Relaxed structures from a DFT study of Ge on In's site at the In core of the 90° Shockley partial in InP (F-43m)

They can include metastable forms and reference structures, such as a clean host or a free molecule. Learned potentials proposed many of the starting structures, and made any amorphous part.

The defect in the dipole's cell (GeIn287P288, charge +3), relaxed in r2SCAN:
576
Lattice="20.4103 -20.5032 0.021 22.9027 20.5032 -0.0398 0 0 16.707" pbc="T T T"
P 11.417 -10.672 0.016
In 28.277 -9.822 0.001
P 21.135 -7.258 0.007
P 28.306 -7.273 0.007
In 16.332 -6.401 0.005
In 23.543 -6.393 0.005
In 30.702 -6.426 0.026
P 30.781 -3.864 0.011
P 37.688 -3.933 -0.003
P 16.478 -3.843 0.007
P 23.691 -3.834 0.002
In 18.928 -2.988 0.01
In 26.1 -2.96 -0.005
P 19.328 -0.449 0.029
In 21.746 0.442 -0.004
P 36.881 2.937 -0.01
P 22.057 2.989 0
In 17.402 3.914 -0.002
In 24.481 3.862 -0.008
P 24.594 6.417 -0.004
P 31.882 6.357 0.036
P 17.443 6.45 0.01
In 34.305 7.245 -0.011
In 19.841 7.288 -0.001
In 27.017 7.259 -0.001
P 12.627 9.767 -0.012
P 19.839 9.835 0.005
P 27.049 9.822 -0.009
In 15.031 10.619 0.034
In 22.237 10.691 -0.01
In 29.469 10.67 0.002
P 22.177 13.248 -0.018
P 29.436 13.238 -0.024
In 17.385 14.023 -0.004
In 24.58 14.092 -0.029
In 31.865 3.778 0.111
P 14.997 13.166 0.089
In 14.599 0.599 0.213
In 33.184 -3.084 0.289
P 33.933 -0.613 0.9
In 12.047 0.668 1.347
P 36.006 -0.629 1.739
P 11.37 3.138 1.825
In 12.664 -6.292 2.046
P 12.731 -3.689 1.963
P 30.046 -0.498 2.007
P 7.14 -0.445 2.05
In 4.67 0.43 2.043
In 25.38 0.445 1.997
In 40.846 0.449 2.034
P 4.446 2.986 2.033
In 6.797 3.925 1.995
In 13.798 3.998 2.006
In 9.072 7.242 2.043
In 23.221 17.509 2.04
P 22.848 20.058 2.039
P 17.632 -17.505 2.083
In 20.037 -16.642 2.086
P 19.912 -14.091 2.089
P 27.084 -14.054 2.068
In 15.027 -13.265 2.095
In 22.309 -13.229 2.087
P 15.034 -10.684 2.093
P 22.283 -10.677 2.089
P 29.466 -10.723 2.066
In 31.862 -9.893 2.092
In 10.214 -9.78 2.109
In 17.461 -9.824 2.096
In 24.677 -9.81 2.09
P 31.843 -7.362 2.094
P 17.515 -7.256 2.105
P 24.72 -7.261 2.09
P 10.231 -7.186 2.09
In 19.943 -6.405 2.098
In 27.121 -6.422 2.089
P 27.227 -3.867 2.079
P 5.204 -3.839 2.088
P 20.095 -3.844 2.107
In 36.513 -3.141 2.101
In 7.632 -3.008 2.101
In 15.272 -2.954 2.074
In 22.522 -2.967 2.087
In 29.621 -3.037 2.095
P 22.933 -0.427 2.07
In 18.235 0.43 2.143
P 18.485 2.982 2.097
P 25.7 2.991 2.068
In 35.544 3.72 2.077
In 28.158 3.822 2.074
In 20.891 3.854 2.094
P 35.507 6.317 2.065
P 20.998 6.409 2.091
P 28.239 6.389 2.081
P 13.846 6.508 2.089
In 30.674 7.231 2.129
In 16.266 7.287 2.097
In 23.403 7.276 2.087
P 16.244 9.822 2.118
P 23.431 9.835 2.082
P 30.703 9.816 2.091
In 18.64 10.672 2.094
In 25.842 10.685 2.078
P 18.583 13.22 2.094
P 25.801 13.249 2.065
In 20.97 14.087 2.073
In 28.215 14.096 2.066
P 20.836 16.643 2.053
In 34.225 -6.535 2.224
P 15.833 -0.449 2.18
P 33.033 2.884 2.249
P 34.164 -4 2.41
In 32.35 0.417 2.65
P 12.014 -0.302 3.889
In 28.825 0.428 4.039
In 37.083 0.43 3.987
In 11.579 -2.863 4.101
P 26.439 -0.441 4.134
P 39.567 -0.435 4.051
In 1.141 0.437 4.143
P 14.846 2.996 4.109
P 36.854 2.973 4.145
P 7.935 3.139 4.144
In 39.292 3.843 4.124
In 10.34 3.939 4.051
P 10.273 6.463 4.138
P 24.44 16.647 4.133
In 19.638 17.529 4.13
P 21.259 -17.515 4.162
In 23.651 -16.648 4.154
P 16.276 -14.1 4.177
P 23.51 -14.103 4.17
In 18.693 -13.242 4.176
In 25.888 -13.23 4.173
P 11.419 -10.682 4.191
P 18.676 -10.683 4.179
P 25.858 -10.691 4.172
In 28.261 -9.885 4.16
In 13.83 -9.772 4.172
In 21.086 -9.826 4.179
P 21.139 -7.269 4.18
P 28.255 -7.345 4.171
P 13.86 -7.18 4.154
In 30.662 -6.589 4.189
In 16.313 -6.371 4.191
In 23.543 -6.399 4.176
In 9.02 -6.291 4.18
P 30.64 -4.069 4.167
P 37.704 -3.899 4.203
P 16.427 -3.803 4.204
P 23.684 -3.845 4.173
P 9.044 -3.669 4.166
In 3.938 -3.006 4.17
In 18.9 -2.971 4.189
In 26.091 -2.987 4.165
P 3.566 -0.45 4.156
In 14.571 0.433 4.195
In 21.775 0.437 4.185
In 7.835 0.657 4.155
P 29.352 2.947 4.185
P 22.072 2.986 4.175
In 17.278 3.839 4.16
In 24.497 3.854 4.16
P 31.877 6.35 4.241
P 17.398 6.394 4.186
P 24.609 6.416 4.167
In 34.307 7.231 4.16
In 12.667 7.317 4.18
In 19.804 7.253 4.177
In 27.031 7.273 4.166
P 12.642 9.842 4.181
P 19.824 9.808 4.178
P 27.073 9.843 4.162
In 15.058 10.629 4.217
In 22.223 10.676 4.17
In 29.495 10.712 4.171
P 22.173 13.235 4.161
P 29.497 13.3 4.15
In 17.396 14.051 4.189
In 24.574 14.087 4.152
P 19.332 -0.435 4.253
In 31.848 3.77 4.332
P 15.026 13.162 4.267
In 32.925 -3.121 4.49
P 32.249 -0.634 5.128
P 30.17 -0.632 5.95
P 36.123 -0.497 6.132
In 40.822 0.439 6.137
In 11.377 0.649 6.115
In 29.582 -3.124 6.24
In 7.64 -3.004 6.239
P 4.412 2.987 6.235
P 11.444 3.143 6.212
In 28.122 3.851 6.247
In 9.075 7.294 6.236
P 25.805 13.245 6.238
In 20.976 14.099 6.246
In 28.219 14.094 6.235
P 20.839 16.658 6.22
In 23.225 17.522 6.219
P 22.861 20.073 6.179
P 17.617 -17.511 6.251
In 20.033 -16.655 6.25
P 19.906 -14.101 6.263
P 27.094 -14.047 6.265
In 15.07 -13.219 6.266
In 22.307 -13.244 6.263
P 22.281 -10.689 6.266
P 29.46 -10.675 6.261
P 15.051 -10.65 6.257
In 31.86 -9.857 6.296
In 10.214 -9.782 6.278
In 17.478 -9.813 6.266
In 24.675 -9.82 6.259
P 17.529 -7.252 6.264
P 24.708 -7.272 6.265
P 31.847 -7.325 6.302
P 10.227 -7.187 6.273
In 27.113 -6.455 6.262
In 19.954 -6.403 6.268
In 12.663 -6.306 6.257
P 27.191 -3.903 6.263
P 5.213 -3.841 6.253
P 20.103 -3.848 6.265
P 12.726 -3.7 6.254
In 22.529 -2.975 6.264
In 36.507 -3.043 6.274
In 15.24 -2.91 6.305
P 7.148 -0.445 6.278
P 22.937 -0.437 6.268
In 4.685 0.438 6.254
In 18.072 0.443 6.307
In 25.35 0.457 6.251
P 18.445 2.985 6.254
P 25.679 3.001 6.259
In 20.869 3.844 6.25
In 35.641 3.845 6.276
In 6.756 3.927 6.283
In 13.878 3.932 6.255
P 20.993 6.403 6.262
P 28.228 6.411 6.262
P 35.557 6.406 6.251
P 13.846 6.463 6.255
In 16.254 7.277 6.28
In 23.402 7.267 6.253
In 30.66 7.258 6.305
P 16.248 9.816 6.303
P 23.432 9.829 6.255
P 30.698 9.835 6.267
In 18.646 10.662 6.268
In 25.844 10.68 6.25
P 18.596 13.21 6.266
In 34.24 -6.517 6.371
P 15.574 -0.355 6.401
P 33.221 2.943 6.43
P 34.191 -3.978 6.487
In 33.842 0.467 6.819
P 10.556 -0.486 8.19
In 29.123 0.435 8.193
In 37.363 0.409 8.163
P 21.236 -17.519 8.341
In 23.62 -16.648 8.349
P 23.517 -14.095 8.348
In 25.888 -13.184 8.345
P 25.877 -10.644 8.348
In 28.279 -9.808 8.348
P 13.886 -7.216 8.328
P 16.474 -3.831 8.348
In 11.298 -2.989 8.287
In 26.104 -2.966 8.347
P 19.326 -0.441 8.34
P 26.635 -0.437 8.264
P 39.752 -0.449 8.268
In 1.141 0.433 8.32
In 21.744 0.445 8.329
P 36.889 2.941 8.342
P 7.95 3.035 8.336
P 22.045 2.993 8.346
P 29.387 2.975 8.311
In 24.473 3.864 8.342
In 39.303 3.857 8.317
P 24.593 6.419 8.348
P 10.27 6.485 8.322
In 34.305 7.248 8.343
In 12.675 7.292 8.349
P 12.657 9.82 8.348
P 27.05 9.825 8.345
In 22.243 10.699 8.344
P 29.438 13.243 8.334
P 22.187 13.257 8.336
In 24.591 14.105 8.329
P 24.464 16.666 8.306
In 19.642 17.499 8.316
P 16.283 -14.088 8.356
In 18.701 -13.235 8.356
P 11.416 -10.668 8.373
P 18.678 -10.674 8.357
In 13.838 -9.795 8.35
In 21.091 -9.82 8.356
P 21.14 -7.261 8.36
P 28.307 -7.261 8.357
In 8.95 -6.394 8.368
In 16.33 -6.391 8.352
In 23.548 -6.395 8.357
In 30.704 -6.419 8.379
P 30.782 -3.858 8.364
P 37.696 -3.92 8.351
P 8.861 -3.825 8.366
P 23.694 -3.837 8.355
In 3.971 -2.991 8.354
In 18.927 -2.98 8.354
P 3.597 -0.438 8.367
In 8.201 0.495 8.412
P 15 3.12 8.363
In 17.385 3.917 8.365
In 10.299 3.963 8.363
P 31.882 6.359 8.39
P 17.445 6.455 8.366
In 19.842 7.293 8.354
In 27.016 7.261 8.352
P 19.845 9.841 8.359
In 15.055 10.651 8.392
In 29.469 10.674 8.357
P 15.01 13.192 8.445
In 17.398 14.038 8.35
In 31.865 3.778 8.465
In 33.185 -3.079 8.642
In 14.542 0.611 8.578
P 33.933 -0.609 9.253
In 12.08 0.612 9.923
P 36.007 -0.622 10.089
P 12.76 -3.719 10.318
In 25.377 0.444 10.345
P 17.641 -17.501 10.436
In 20.05 -16.643 10.44
P 19.918 -14.092 10.44
P 27.084 -14.034 10.42
In 15.029 -13.264 10.445
In 22.318 -13.235 10.438
P 15.036 -10.682 10.442
P 22.29 -10.681 10.441
P 29.453 -10.657 10.439
In 31.864 -9.874 10.447
In 17.462 -9.821 10.445
In 24.684 -9.811 10.442
P 24.722 -7.261 10.444
In 19.943 -6.401 10.447
In 27.124 -6.425 10.447
In 12.673 -6.31 10.398
P 27.227 -3.868 10.436
In 22.521 -2.965 10.437
In 15.29 -2.928 10.424
P 30.045 -0.497 10.362
P 22.928 -0.424 10.411
In 40.862 0.454 10.373
P 4.394 2.983 10.415
P 25.698 2.991 10.415
P 11.432 3.054 10.434
In 35.547 3.721 10.428
In 28.157 3.822 10.425
In 6.731 3.936 10.393
In 20.89 3.861 10.448
In 13.796 3.972 10.429
P 35.509 6.318 10.417
P 21.004 6.415 10.444
P 28.239 6.39 10.433
P 13.854 6.496 10.447
In 9.059 7.319 10.394
In 23.408 7.282 10.44
P 23.436 9.841 10.436
P 30.704 9.818 10.445
In 18.646 10.675 10.449
In 25.847 10.695 10.433
P 18.59 13.225 10.448
P 25.812 13.259 10.421
In 20.976 14.093 10.427
In 28.226 14.116 10.427
P 20.843 16.649 10.405
In 23.228 17.515 10.394
P 22.869 20.065 10.364
In 10.212 -9.774 10.467
P 17.515 -7.251 10.452
P 31.847 -7.344 10.451
P 10.232 -7.18 10.456
P 5.227 -3.819 10.454
P 20.093 -3.839 10.453
In 36.515 -3.134 10.454
In 29.621 -3.037 10.45
In 7.645 -2.931 10.487
P 15.894 -0.431 10.488
In 4.782 0.442 10.467
In 18.276 0.436 10.471
P 18.486 2.992 10.459
In 30.674 7.233 10.482
In 16.263 7.286 10.455
P 16.253 9.824 10.473
In 34.229 -6.524 10.579
P 7.239 -0.38 10.574
P 33.035 2.885 10.602
P 34.166 -3.99 10.765
In 32.349 0.418 11.004
P 12.333 -0.402 12.282
In 37.086 0.431 12.336
P 39.571 -0.433 12.388
In 28.82 0.428 12.394
P 21.247 -17.513 12.533
In 23.641 -16.649 12.541
P 16.277 -14.099 12.529
P 23.507 -14.101 12.531
In 18.695 -13.241 12.526
In 25.886 -13.224 12.519
P 11.421 -10.684 12.543
P 18.676 -10.681 12.529
P 25.855 -10.684 12.533
In 28.255 -9.873 12.541
In 13.834 -9.777 12.525
In 21.088 -9.824 12.528
P 21.137 -7.266 12.531
P 28.253 -7.336 12.54
P 13.864 -7.188 12.511
In 30.661 -6.585 12.546
In 16.313 -6.369 12.539
In 23.542 -6.398 12.529
In 9.025 -6.251 12.544
P 30.639 -4.066 12.523
P 23.681 -3.843 12.526
P 9.061 -3.63 12.547
In 3.932 -2.996 12.526
In 18.903 -2.967 12.54
In 26.089 -2.987 12.52
In 11.628 -2.883 12.464
P 3.537 -0.448 12.497
P 26.432 -0.44 12.487
In 1.128 0.439 12.486
In 21.788 0.439 12.536
P 29.35 2.946 12.537
P 14.885 2.985 12.517
P 22.081 2.989 12.523
P 36.856 2.974 12.497
P 7.873 3.119 12.484
In 17.294 3.844 12.54
In 39.294 3.844 12.475
In 24.503 3.856 12.51
In 10.24 3.986 12.51
P 17.41 6.397 12.54
P 24.614 6.419 12.519
P 10.271 6.507 12.474
In 34.308 7.229 12.513
In 12.669 7.323 12.523
In 19.811 7.257 12.531
In 27.034 7.277 12.519
P 12.647 9.849 12.531
P 19.828 9.811 12.534
P 27.078 9.848 12.516
In 22.225 10.679 12.525
In 29.5 10.722 12.525
P 22.174 13.237 12.515
P 29.508 13.31 12.506
In 17.398 14.054 12.541
In 24.575 14.09 12.506
P 24.437 16.648 12.487
In 19.639 17.531 12.48
P 37.705 -3.896 12.555
P 16.432 -3.8 12.553
P 19.351 -0.433 12.596
In 14.737 0.412 12.582
P 31.877 6.349 12.594
In 15.06 10.634 12.567
P 15.029 13.167 12.62
In 8.34 0.606 12.701
In 31.847 3.77 12.684
In 32.925 -3.119 12.845
P 32.247 -0.632 13.483
In 10.8 0.616 14.021
P 30.168 -0.63 14.304
P 36.125 -0.499 14.483
In 40.804 0.436 14.485
P 22.835 20.068 14.517
P 17.605 -17.514 14.609
In 20.018 -16.653 14.611
P 19.901 -14.098 14.619
P 27.074 -14.043 14.626
In 15.07 -13.22 14.619
In 22.302 -13.238 14.616
P 15.051 -10.65 14.614
P 22.275 -10.684 14.621
P 29.463 -10.703 14.636
In 31.857 -9.865 14.644
In 10.215 -9.783 14.629
In 17.477 -9.812 14.617
In 24.669 -9.819 14.617
P 17.527 -7.251 14.616
P 24.705 -7.27 14.622
P 10.232 -7.19 14.622
In 19.952 -6.401 14.621
In 27.109 -6.449 14.626
In 12.67 -6.317 14.619
P 27.189 -3.898 14.621
P 5.203 -3.846 14.601
P 20.101 -3.845 14.62
P 12.742 -3.725 14.627
In 29.581 -3.123 14.596
In 22.526 -2.973 14.618
In 36.506 -3.045 14.627
In 7.605 -2.923 14.603
P 6.981 -0.417 14.629
P 22.932 -0.434 14.631
In 4.607 0.433 14.617
In 25.346 0.459 14.607
P 4.421 2.991 14.621
P 18.483 2.978 14.614
P 25.681 3.002 14.612
In 20.895 3.846 14.607
In 35.64 3.844 14.628
In 6.775 3.931 14.59
In 13.809 3.898 14.621
In 28.123 3.852 14.599
P 13.846 6.435 14.59
P 21 6.404 14.616
P 28.229 6.412 14.615
P 35.558 6.404 14.603
In 9.06 7.262 14.566
In 16.251 7.266 14.628
In 23.407 7.268 14.606
P 23.433 9.828 14.609
P 30.699 9.834 14.619
In 18.638 10.656 14.622
In 25.845 10.678 14.603
P 18.59 13.204 14.62
P 25.802 13.241 14.591
In 20.969 14.094 14.599
In 28.215 14.095 14.585
P 20.828 16.652 14.573
In 23.213 17.517 14.57
P 31.845 -7.333 14.658
In 34.237 -6.522 14.724
In 15.25 -2.928 14.665
In 18.134 0.434 14.677
P 11.359 3.115 14.677
In 30.661 7.258 14.658
P 16.24 9.806 14.654
P 34.19 -3.982 14.84
P 15.668 -0.388 14.793
P 33.22 2.941 14.783
In 33.844 0.466 15.172
P 10.569 -0.469 16.359
In 29.122 0.436 16.547
In 37.36 0.405 16.519
In 11.277 -2.948 16.616
P 39.749 -0.454 16.626
P 26.633 -0.433 16.619
In 8.228 0.447 16.645
P 8.11 3.068 16.647
Ge 10.287 3.946 16.608
P 10.257 6.303 16.648
P 21.227 -17.517 16.702
In 23.611 -16.639 16.699
P 16.279 -14.089 16.712
P 23.507 -14.089 16.707
In 18.696 -13.233 16.71
In 25.879 -13.184 16.699
P 18.673 -10.673 16.712
P 25.872 -10.646 16.709
In 13.838 -9.797 16.71
In 21.084 -9.817 16.71
P 13.886 -7.218 16.695
In 8.947 -6.398 16.708
P 8.855 -3.832 16.691
In 3.947 -3.007 16.691
P 3.484 -0.466 16.704
In 1.064 0.43 16.68
P 29.387 2.976 16.666
P 15.016 3.108 16.694
In 39.292 3.856 16.673
In 12.669 7.232 16.676
P 24.443 16.651 16.658
In 19.633 17.492 16.671
